Calculated properties

According to r2SCAN+rVV10, monolayer In<sub>2</sub>Se<sub>3</sub> with the α-In<sub>2</sub>Se<sub>3</sub>-type structure (at +1% biaxial strain, uniform polarization reversal at fixed lattice, starting with the fourfold metal below and sixfold above, s is the path length over all atoms) (remark: not checked against measurements) has a height of the middle anion above the metals' mean at s = 1.9 Å of 0.15 Å, a height of the middle anion above the metals' mean at s = 2.31 Å of 0.06 Å and a height of the middle anion above the metals' mean at s = 2.56 Å of 0.00 Å.